DFT results

According to HSE06, the (010) surface of BiCuMnSe$_3$ [P2$_1$/m] (7.9 Å film) (remark: not the ground state) has a mean nearest-neighbour distance of 2.522 Å, a film thickness t from the outermost nuclear positions of 7.376 Å and a min. internuclear distance of 2.344 Å.

At the HSE06 level, B$_2$Ba$_2$N$_6$Pb$_3$Sr [I4mm] shows an optical transition energy (median) of 4.318 eV.

According to PBEsol, a Se$_\text{P}^{×}$ center in Cu$_3$PSe$_4$ [P$\bar{4}$3m] (32-atom cell, from the pure elements) has a formation enthalpy of 0.63 eV.

According to HSE06, the (10-10) surface of LaRuIn [P-62m] (6.4 Å film) (remark: doubtful: it includes the strain energy of another functional's geometry) has an E$_{surf}$ of 0.90 J m⁻².

At the PBE0 level, Cu2NiSnO4 [P2/m] shows a calculated largest energy gap near the Fermi level of 2.748 eV, a calculated E$_{gap}$ (HOMO-LUMO) of 2.748 eV and a largest atomic spin magnetic moment of 1.715 μB.

According to HISS+SOC, BiO$_6$Pb$_2$Sc [P2$_1$/c] has a calculated minimum direct energy gap of 3.300 eV.

According to HSE06, the (010) surface of Sr2SiO4 [Fddd] (12.7 Å film) has an EA of 1.99 eV.

At the PBEsol level, the (010) surface of GaIn$_2$P$_2$Sb [Cm] (6.3 Å film) shows a valence band maximum below the vacuum level of 4.96 eV.

According to GAM, an Au$_\text{Ga}^{×}$ center (5-fold site) in Au$_4$Ga$_3$ScSr$_2$ [P$\bar{4}$m2] (30-atom cell) has a N(E) within ~0.4 eV of E$_F$ of 0.543 states/eV per atom.

According to HSE06, the (11$\bar{2}$0) surface of Sb$_4$Te$_3$ [R$\bar{3}$m] (8.6 Å film) has a calculated minimum direct energy gap of 0.504 eV.

According to WC, the (101) surface of tetragonal AlH$_4$Na (13.5 Å film) has a valence band maximum below the vacuum level of 5.44 eV.

According to mBEEF, a Te$_\text{i}^{×}$ center in AgAl$_2$Te$_4$ [P$\bar{4}$2m] (28-atom cell, from the pure elements) (remark: doubtful: it includes the strain energy of another functional's geometry) has a formation enthalpy of 0.63 eV.

According to PBEsol, a Zr$_\text{Hf}^{×}$ center in Hf$_3$NZr [Pm$\bar{3}$m] (35-atom cell) has a N(E) within ~0.4 eV of E$_F$ of 0.807 states/eV per atom.

According to HSE06, CTaTi [R3m] has a N(E) within ~0.4 eV of E$_F$ of 0.445 states/eV per atom.

According to HSEsol, the (100) surface of Al$_3$Ga$_2$O$_8$ [C2/m] (13.5 Å film) has a calculated bandgap of 0.00 eV.

At the PBEsol level, the (010) surface of Ag$_2$Se$_3$Sn [Cmc2$_1$] (3.7 Å film) shows an E$_{surf}$ of 0.27 J m⁻².

At the r2SCAN level, the (100) surface of GaHf$_2$Zn$_2$ [P4/mbm] (9.6 Å film) shows a mean nearest-neighbour distance of 2.598 Å, a film thickness t from the outermost nuclear positions of 8.677 Å and a min. internuclear distance of 2.430 Å.

At the PBEsol level, L12 PtAu3 [Pm-3m] shows a N(E) within ~0.4 eV of E$_F$ of 0.499 states/eV per atom, a G$_{VRH}$ of 25.64 GPa, an isotropic Young's modulus in the Voigt–Reuss–Hill (VRH) scheme of 73.77 GPa, an alloy formation energy referenced to the Fm$\bar{3}$m phases of platinum and gold of 36.86 meV per atom, a Poisson's ratio (Voigt–Reuss–Hill average) of 0.439 and an aggregate compressional wave velocity V$_P$ of 3.438 km/s.

At the r2SCAN level, the (101) surface of Br$_6$SeTl$_2$ [I4/m] (5.9 Å film) shows an EA of 4.74 eV.

At the SOGGA level, the (100) surface of AlCuPt$_2$ [I4/mmm] (4.0 Å film) shows a N(E) within ~0.2 eV of E$_F$ of 0.420 states/eV per atom.

At the PBEsol level, a Zr$_\text{Ti}^{×}$ center (site 2 of 2) in N$_2$TiZr [P$\bar{3}$m1] (48-atom cell, from the pure elements) shows a formation enthalpy of 0.02 eV.

At the r2SCAN+D3(BJ)-ATM level, AlIn$_2$N$_8$Sc$_5$ [P2/m] shows a calculated largest energy gap near the Fermi level of 1.613 eV and a calculated E$_{gap}$ (HOMO-LUMO) of 1.613 eV.

At the GW (G₀W₀@HSE06) level, CaF$_6$Mn [Fm$\bar{3}$m] shows a calculated largest energy gap near the Fermi level of 8.225 eV and a calculated E$_{gap}$ (HOMO-LUMO) of 8.225 eV.

According to AM05, a Mn$_\text{V}$ center in NbPV [P31m] (1 in 9) (remark: doubtful: it includes the strain energy of another functional's geometry) has a ΔE$_{sub}$ of 0.21 eV.